compound	case	theory	remark	result
Si-Si bond oxidation by H2O2 in water (silicon cluster model SiH2(SiH3)-SiH3)	1 further explicit water, etchant at 1 mol/L, an alternative to the lowest path found, one-step oxidation	ωB97M-V/C-PCM//B3LYP-D4	this method missed its lab check	ΔG‡ at 25 °C (maximum rise in G from the reactants or any prior minimum) 151.9 kJ/mol
indium gallium zinc oxide	O recoil, layered, Ga/Zn-ordered structure, axes b < a < c, bonded to 3 In and 1 Zn, 182-atom cell at 0 K, kicked along [0.04 1 0.49], 31° from pointing at a bonded neighbour, on a line that passes 1.1 Å from the O atom 2.6 Å ahead	r2SCAN molecular dynamics	this method missed its lab check in oxides; may be off, as a trajectory didn't conserve energy well; from the kinematics of one head-on collision with a free atom	threshold H ion energy for any lasting displacement damage 88.3 eV; threshold He ion energy for any lasting displacement damage 30.8 eV; threshold B ion energy for any lasting displacement damage 20.5 eV; threshold F ion energy for any lasting displacement damage 19.8 eV; threshold Ar ion energy for any lasting displacement damage 24.1 eV; threshold As ion energy for any lasting displacement damage 34.0 eV
bare Cu(111)	C atom (bonded to H, 2 C and In; one of 3 alike) of intact adsorbed InCp, coverage 1.14 per nm²	r2SCAN+rVV10	-	C-H bond distance 1.08 angstrom; d_min(C–C) 1.42 angstrom; length of the longest carbon–carbon bond 1.43 angstrom; C-In bond distance 2.49 angstrom; height h above the top non-H atom of the adsorbate-free slab 4.3 angstrom
silicon-rich hydrogenated amorphous silicon nitride (SiN:H) with 13% H (modelled as Si52N56H16)	reaction Si-N + HBr → Si-Br + H-N of one molecule with one Si-N bond, at one 1.75 Å bond picked as typical, with the attacked Si bonded to 1 H and 3 N, and the leaving N to 3 Si at angles of 108° and 133° to the bond	PBE0-D3(BJ) on r2SCAN+rVV10 geometries	the same calculation in r2SCAN+rVV10 missed its lab check on reaction energies; the glass is a bond-switching model	E(product) − E(empty glass) − E(free molecule) 0.07 eV
O vacancy with added F near the interface of nitrided SiO2 on the polar faces of 4H-SiC	0.6 Å inside the nitrided a-SiO2 layer from interface 2, the (000-1) C face of 4H-SiC	hybrid DFT (HSE06)	one site in one model; its depth differs with its charge	total spin magnetization in charge state 0 1 μB; minimum bond length at the F atom (F–Si bond), charge state 0 1.584 angstrom; intrinsic atomic orbital charge, F atom, q = 0 -0.54 e; maximum Hirshfeld spin moment on a single atom (C), charge state 0 0.64 μB
amorphous SiO2 with 4.1 F per nm²	C atom (bonded to 3 H and C) of intact adsorbed BuNH2, coverage 0.69 per nm²	r2SCAN ΔSCF on r2SCAN+rVV10 geometries	its lab check passed, but had no case like this; one small patch, and a learned potential made the glass; the surface is metastable, as it has a lower form	EB(C 1s) (adsorbate-free surface E_vac = 0, calibrated to one experimental line) 290.78 eV
α-gallium mononitride	complex of the N self-interstitial and Sc at the Ga position (N_i–Sc_Ga), overall spin moment 1 μB when the defect charge is 0, 0 μB when it is -1	HSE06 + one-dimensional multiphonon theory	such values missed their lab check badly, and real capture can be far faster	direct multiphonon-emission cross section for conduction-band electron capture at room temperature, q = 0 7.4e-15 cm²; direct multiphonon-emission cross section for conduction-band electron capture at 150 K, q = 0 1.2e-14 cm²; direct multiphonon-emission cross section for conduction-band electron capture at 450 K, q = 0 5.3e-15 cm²; Cn (300 K, direct multiphonon capture, defect charge q = 0 before capture) 1.9e-07 cm³/s; local Arrhenius activation energy of the electron-capture cross-section σn at about 300 K, trap charge 0 before capture -0.02 eV
reaction Hf(CH3O)(MeCp)2* → Hf(CH3O)(MeCp)* + (MeCp)* on Si-terminated HfSi(210) (axes b < c < a)	-	optB88-vdW//rev-vdW-DF2	this method puts whole depositions too far uphill	surface reaction energy ΔE, each adsorbate in its own cell -0.26 eV
gaseous RuH	name: ruthenium monohydride	binary-encounter-Bethe (BEB) theory on G0W0 levels//ωB97X-D3(BJ)	not checked against measurements	total electron impact ionisation cross-section at 50 eV 8.00 Å²; total electron impact ionisation cross-section at 70 eV 8.10 Å²; total electron impact ionisation cross-section at 100 eV 7.73 Å²; total electron impact ionisation cross-section at 200 eV 6.09 Å²; total electron impact ionisation cross-section at 500 eV 3.59 Å²; total electron impact ionisation cross-section at 1000 eV 2.18 Å²
reactant complex of the gas-phase abstraction Mo((CH3)3CN)2(N(CH3)2)2 + CH3 → Mo(CH3C(CH2)(CH3)N)((CH3)3CN)(N(CH3)2)2 + CH4	multiplicity: doublet	r2SCAN-D4//ωB97X-D3(BJ)	not checked against measurements	H − H(separated reactants) at 298 K -8.3 kJ/mol
Pd at the Mo(110)/β-Si3N4(0001) coincidence interface	solute on an Mo site, 1.2 Å from the interface, 1.05 nm²/solute, 15:2 matched surface cells, rotated 19.5°, Si3N4 strained by 3.6%/1.5%	DFT (r2SCAN)	not checked against measurements; an idealized interface, with no sites tried inside the Si3N4	solute segregation energy, referenced to a substitutional site in bulk Mo (negative values favour segregation) -1.78 eV
amorphous In-Ga-Zn oxide (In:Ga:Zn = 1:3:6)	Ga atom (bonded to 5 O; 3.68 Å from the defect) at interstitial H (charge +1; as a hydroxyl; nearest metals Ga at 2.4 Å, Ga at 2.5 Å, Zn at 2.8 Å, In at 3.4 Å and Zn at 3.5 Å)	DFT (r2SCAN)	not checked against measurements; a learned potential made the glass; without the cell's charged background, about 0.2 eV higher per unit of positive charge; with the core hole its sign may differ	Ga 1s BE shift (initial state only) vs. mean Ga BE of the defect-free film -0.05 eV; change in the atom's initial-state Ga 1s binding energy on introducing the defect 0.07 eV